r2SCAN with semicore states run on melt-quenched amorphous InGaZnO4 (quench rate 270 K/ps), O atom (bonded to 2 In and 2 Zn at 1.94 to 2.59 Å), defect-free, quenched sample 2 (remark: such values missed their lab check; a learned potential made the glass) finished: quadrupole coupling C_Q of ¹⁷O = 4.32 MHz